Calculated properties

At the r2SCAN level, a Zn atom (with a share of the trapped electrons; neighbours O at 1.91, 1.97 and 2.32 Å; nearest metal Zn at 2.48 Å; 4.25 Å from the defect) at interstitial H (charge -1; as a hydroxyl; nearest metals Zn at 2.4 Å, Zn at 2.5 Å, In at 2.6 Å, Zn at 2.7 Å and In at 2.9 Å) in a-In-Zn-O (cation ratio In:Zn = 1:5) (remark: such values missed their lab check; a learned potential made the glass; it may ionize in a larger cell; metals trap two of the electrons, and in HSE06 such forms are almost never as stable as charge +1) shows a ⁶⁷Zn quadrupole coupling constant (C_Q) of 32.3 MHz and an asymmetry parameter of the nuclear quadrupole interaction of 0.37.
According to LAK on r2SCAN geometries, an O atom (bonded to 4 In; 3.05 Å from the defect) at interstitial H (charge -1; as H on metal; nearest metals Zn at 1.6 Å, Zn at 1.7 Å, In at 2.9 Å, In at 3.1 Å and Zn at 3.3 Å) in amorphous InGaZnO_x (In/Ga/Zn molar ratio 2/1/3) (remark: such values missed their lab check; a learned potential made the glass; usually not the lowest form at this charge) has a C_Q (e²qQ/h) of ¹⁷O of -1.18 MHz.
At the ωB97M-V/SMD//B3LYP-D4 with no outer waters level, the aqueous-phase ligand substitution [Hg(H2O)6]²⁺ + C2O4²⁻ → [Hg(C2O4)(H2O)3] + 3 H2O (ligand, in any protonation state: oxalate) (remark: this method missed its lab check; the method's mean absolute error on like measurements is 8.1 log units) shows a log10 of the association constant at 25 °C of 14.6 and a standard reaction Gibbs energy at 25 °C of -83.3 kJ mol⁻¹.
At the RPBE level, a single Cu adatom at a B step (with a triangular microfacet), with Sb in every second site of its edge, of Cu(111) (remark: the adatom is metastable, as it's lower once it enters or rearranges the surface; the added element's arrangement is assumed) shows a relative energy of the lower-edge step site (terrace = 0) of -0.328 eV.
According to r2SCAN, interstitial Ir in alpha-Al2O3 (R-3c) (net spin 0 μB at charge -1 and 1 μB at charge -2) (remark: the same atoms are lower as another defect; one vibration describes it poorly; such values missed their lab check) has a Huang–Rhys factor S for relaxation in charge state -1 from the geometry of charge state -2 of 81, an energy of the effective phonon mode at charge -1, 1D configuration coordinate for the -1/-2 transition of 29 meV, an energy of the effective phonon mode at charge -2, 1D configuration coordinate for the -1/-2 transition of 29 meV and an emission linewidth at 0 K for hole capture by the -2 charge state of 0.59 eV.
According to rev-vdW-DF2, the bond-breaking step MoBr4* → MoBr3* + Br* on bromine-precovered molybdenum (110), 5.3 Br nm⁻² (cell cross-section 1.12 nm^2) (remark: this method missed its lab check on clean surfaces' barriers; it may split as it lands; the barrier may be too high, as the path starts above the reactants' lowest state; no saddle, and the path may rise further) has a maximum energy along the proposed reaction path, relative to the adsorbed reactant of 0.45 eV.
According to r2SCAN ΔSCF on r2SCAN+rVV10 geometries, a Cl atom (in Cl3HOTa; bonded to Ta) of the adsorbed product of the step O-TaCl4* + H2O → O-TaCl3(OH)* + HCl (earlier: TaCl5 binds at O-H and loses Cl as HCl) on am-InGaZnO4 with a surface OH concentration of 6.9 per nm² (adsorbed at a surface density of 0.86 × 10¹⁴ per cm²) (remark: not checked against measurements; one small patch, and a learned potential made the glass; the surface is metastable, as it has a lower form; the product may have lower forms) has a core-level shift (CLS) of Cl 2p3/2 with respect to the mean over the distinct Cl atoms bound to Ta in the free TaCl5 molecule of -1.92 eV, an initial-state part of the Cl 2p3/2 shift (relative to Cl bonded to Ta in gaseous TaCl5, the mean over its unlike such atoms) of -1.20 eV and a final-state (screening) part of the Cl 2p3/2 shift (relative to Cl bonded to Ta in gaseous TaCl5, the mean over its unlike such atoms) of -0.72 eV.
At the RPBE on rescaled PBEsol geometries level, the (132) surface of CoSi2 (fluorite structure, unreconstructed, terrace ending in a whole Si-Co-Si layer, vicinal to (111), second lowest-energy edge termination in PBEsol at midway chemical potentials, whose least coordinated atom is Si with 5 neighbours, stoichiometric) (remark: not checked against measurements) shows a work function of 4.73 eV.
At the rev-vdW-DF2//PBE0-D3(BJ) level, the gas-phase reaction CH2CCHC(CH2)OH → CH2C(OH)CHCCH + H (remark: not checked against measurements) shows a reaction enthalpy at 298 K of 348.1 kJ mol⁻¹.
According to ωB97M-V//ωB97X-D3(BJ), the gas-phase ion-pair formation e⁻ + AlMe2(NMe2) → AlMe2⁺ + NMe2⁻ + e⁻ (remark: not checked against measurements) has a thermochemical threshold at 0 K of 9.67 eV.
At the transition-state theory on r2SCAN+rVV10 level, the reaction Ge-H* + HfCl4 → Ge-HfCl3* + HCl on Si0.5Ge0.5(100)-(2×1), with one H on each dimer atom (1.22 nm² cell, gas at 10 Pa) (remark: this method missed its lab check on sticking probabilities; one random arrangement of the alloy; with estimated vibrations) shows a common logarithm of the net per-site reaction rate in s⁻¹ at 150 °C, competition from other reactions ignored of -11.4, a common logarithm of the net per-site reaction rate in s⁻¹ at 250 °C, competition from other reactions ignored of -9.1, a common logarithm of the net per-site reaction rate in s⁻¹ at 350 °C, competition from other reactions ignored of -7.5 and a common logarithm of the net per-site reaction rate in s⁻¹ at 450 °C, competition from other reactions ignored of -6.3.
According to r2SCAN, an In atom (neighbours O at 2.13, 2.16, 2.17, 2.19 and 2.34 Å; H at 1.89 Å; nearest metal Ga at 3.24 Å; 1.89 Å from the defect) at interstitial H (charge -1; as H on metal; nearest metals In at 1.9 Å, In at 2.0 Å, Ga at 2.8 Å, Ga at 3.2 Å and In at 3.4 Å) in amorphous In-Ga oxide (In:Ga = 3:1) (remark: not checked against measurements; a learned potential made the glass; usually not the lowest form at this charge; without the cell's charged background, about 0.2 eV higher per unit of positive charge; with the core hole its sign may differ) has an initial-state In 1s core-level shift (CLS) from the mean In binding energy in the defect-free film of -0.35 eV and a ΔEB(In 1s, initial state) with respect to the same site in the defect-free cell of -0.47 eV.
According to one-shot HSE06 on r2SCAN+rVV10 orbitals and geometries, a free-standing (112) film of 8 cation layers cut from tetragonal (P42/nmc) ZrO2 (indexed on a 3.6 × 3.6 × 5.2 Å cell, at +3% biaxial strain, bare) (remark: not checked against measurements; it may have no barrier to the lower form; only metastable; the k-mesh can miss a band edge) has an ionization energy averaged over both surfaces of 6.70 eV, an electron affinity χ (two-surface average) of 1.52 eV and a theoretical Eg (counting any surface states) of 5.17 eV.
According to HSE06, a germanium atom occupying a gallium lattice site paired with the gallium vacancy (GeGa–VGa) in β-Ga2O3 (C2/m) (charge -1, spin 1/2, on the Ga site with 4 O at a mean 1.84 Å and the Ga site with 4 O at a mean 1.84 Å, about Cs symmetry, nucleus: Ga with 4 O at 1.84 Å, 4.23 Å from the atom with the most spin) (remark: this charge is never the stable one; the isotropic part lacks core polarization) has an isotropic hyperfine parameter a(⁶⁹Ga) of 5.96 MHz and a dipolar hyperfine coupling T(⁶⁹Ga) (A∥ = A_iso + 2T) of 3.24 MHz.
At the HISS level, an As dangling bond (backed by two Ga and one In) with O in place of the As near the interface of Al2O3 on In0.5Ga0.5As(110) (In0.5Ga0.5As side, 0.6 Å from interface 1, i.e. the upper (110) face of In0.5Ga0.5As meeting Al2O3) (remark: one site in one model; shallow levels aren't counted) shows a lowest-energy charge state over the entire In0.5Ga0.5As bandgap of 0.00 e.
According to LDA, AlN:Sc (33.3 cat%), layered hexagonal structure with the layers fixed flat (epitaxial constraint: wurtzite-phase (0001), biaxial strain +1%, single quasirandom configuration, Al32Sc16N48) (remark: not checked against measurements) has a unit-cell dimension a of 3.278 angstrom and a c-axis length of 4.366 angstrom.
At the rev-vdW-DF2 level, SiCl3I* ⟶ SiCl3* + I* at the Ni-terminated (100) facet of δ-phase Ni2Si (lattice constants b < a < c) shows a stretched Si-I bond length in the TS geometry (bond breaking) of 2.88 angstrom, an imaginary frequency of the transition state (magnitude, rigid slab) of 57 cm⁻¹, a net adsorbate charge at the transition state from Bader analysis of -0.36 e and a ZPE(TS) − ZPE(reactant state) of -0.04 eV.
At the r2SCAN level, a Zn atom (with a share of the trapped electrons; neighbours O at 1.93, 2.05 and 2.25 Å; nearest metal Ga at 2.41 Å; 4.02 Å from the defect) at interstitial H (charge -1; as a hydroxyl; nearest metals Zn at 2.3 Å, Zn at 2.3 Å, Ga at 2.5 Å, Ga at 2.8 Å and In at 3.0 Å) in amorphous In-Ga-Zn oxide (In:Ga:Zn = 1:1:2) (remark: such values missed their lab check; a learned potential made the glass; metals trap two of the electrons, and in HSE06 such forms are almost never as stable as charge +1) shows a ⁶⁷Zn quadrupole coupling constant (C_Q) of 29.6 MHz and an asymmetry parameter of the nuclear quadrupole interaction of 0.80.
According to r2SCAN, a Zn atom (bonded to 4 O at 1.93 to 2.13 Å) in amorphous InGaZnO_x (In/Ga/Zn molar ratio 5/1/6) (defect-free, melt-quenched sample 4) (remark: such values missed their lab check; a learned potential made the glass) has a ⁶⁷Zn quadrupole coupling constant (C_Q) of 26.7 MHz and an asymmetry parameter of the nuclear quadrupole interaction of 0.28.
At the r2SCAN+rVV10 level, tetragonal (P42/nmc) ZrO2 with Y on 6.25% of the cation sites, Ce on 3.12% of the cation sites and compensating vacancies on 1.56% of the O sites (stress-free, one quasi-random Zr29Y2CeO63 cell) shows an average effective coordination number of Y of 7.8, an average first-shell bond length of Y of 2.316 angstrom, an average effective coordination number of Zr of 6.7, an average first-shell bond length of Zr of 2.157 angstrom, an average effective coordination number of Ce of 7.8 and an average first-shell bond length of Ce of 2.317 angstrom.
According to ωB97X-D3(BJ), gaseous TaBr5⁺ (doublet, rearranged, cation of: tantalum pentabromide) has a shortest Ta–Br distance of 2.336 angstrom.
At the B3LYP-D4/C-PCM level, the second transition state in the aqueous cleavage of the Si-O bond of Si(CH3)(OH)2-OSi(OH)3 (a cluster model of a low-k organosilicate) by F⁻ (3 further explicit waters, etchant at 1 mol/L, associative path; at this point: Si-O breaks) shows a Si(central)–O(leaving) bond length of 2.270 angstrom and an absolute value of the imaginary frequency of 137 cm⁻¹.
At the HSE06 on r2SCAN geometries level, an In atom (bonded to 6 O; 3.74 Å from the defect) at interstitial H (charge -1; as H on metal; nearest metals Zn at 1.6 Å, Zn at 1.7 Å, In at 2.7 Å, Zn at 2.7 Å and In at 2.8 Å) in a-In-Zn-O (cation ratio In:Zn = 1:3) (remark: such values missed their lab check, which had only other elements; a learned potential made the glass; usually not the lowest form at this charge; the sign means little, as η is near 1) shows a ¹¹⁵In quadrupole coupling C_Q (eQV_zz/h) of 200 MHz.
According to rev-vdW-DF2, the elementary step CH2CCHCHCHCHCC* → CH2CCHCH* + CHCHCC* on Si-terminated PtSi(011) (b < a < c setting) (remark: a much lower path may exist) has a C–C distance at the transition state (breaking bond) of 2.08 angstrom, an imaginary frequency of the transition state (magnitude, rigid slab) of 421 cm⁻¹, a net adsorbate charge at the transition state from Bader analysis of -2.73 e and a ZPE(TS) − ZPE(reactant state) of -0.08 eV.
At the CCSD(T)//ωB97X-D3(BJ) level, the gas-phase dissociative electron attachment e⁻ + Me2SO2 → CH3SO2⁻ + CH3 (parent molecule: dimethyl sulfone) (remark: not checked against measurements) shows a thermochemical threshold at 0 K of 0.54 eV.
According to B2GP-PLYP-D3(BJ)//ωB97X-D3(BJ), the gas-phase dissociative ionization e⁻ + InH2Me → InH2 + CH3⁺ + 2 e⁻ (remark: not checked against measurements) has a thermochemical threshold at 0 K of 12.46 eV.
According to scalar-relativistic ωB97M-V, an isolated pair of neutral Cr and Sb atoms (lowest electronic state found, relative to the separate atoms) (remark: not checked against measurements) has an interatomic potential at 2.2 Å of -0.840 eV and an interatomic potential at 2.4 Å of -1.463 eV.
At the HSE06 on r2SCAN+rVV10 geometries level, hexagonal WS2 (2H, P63/mmc) with 6.25% Cl occupancy of the S site (2.3×10²¹ Cl atoms/cm³) (layered bulk, neutral dopants in a periodic supercell, undoped r2SCAN+rVV10 lattice parameters, without SOC) (remark: not checked against measurements; one dopant per cell can't show mixed charge states) shows a free-electron count per dopant of 1.
At the r2SCAN level, interstitial aluminum (Al_i) in LuAl2 (Fd-3m) (remark: not checked against measurements) shows an E_f,eff (300 °C, stoichiometric composition) of 4.12 eV.
According to rev-vdW-DF2, the Si/Ti-terminated (131) surface of C54-type TiSi2 with an adsorbed NO layer (lattice constants a < b < c) (cell cross-section 1.11 nm^2) (remark: not checked against measurements; lies above a mixture of thinner and denser layers in rev-vdW-DF2) has a ΔE_ads per adsorbate (mean, 4.5 nm^-2, negative = exothermic) of -3.09 eV.
At the r2SCAN+rVV10 level, the reaction Si-H + NH3 → Si-NH2 + H2 of one molecule with one Si-H bond in hydrogenated amorphous silicon nitride (a-SiN:H, 20 at.% H, Si44N62H26 supercell) (at one 1.49 Å bond picked for a low product, with the attacked Si bonded to 1 H and 3 N, and the leaving H to 1 Si, with the molecule beside it, before it reacts) (remark: the glass is a bond-switching model) shows a Si···H separation of the attacked centre and the leaving atom of 1.49 angstrom, a separation between the Si under attack and the incoming molecule's N of 6.67 angstrom, a distance d(N–H) between the molecule's N and the H being transferred of 1.02 angstrom and a H···H separation (leaving atom to transferred atom) of 5.48 angstrom.
According to rev-vdW-DF2//r2SCAN+rVV10, the reaction YCl2* + F* + SiCl4(g) → YCl3* + SiFCl3(g) at a top Y atom (originally bonded to 8 F) on YF3(010) (1.66 nm² cell) (remark: not checked against measurements) has a reaction energy of ligand uptake of -0.29 eV.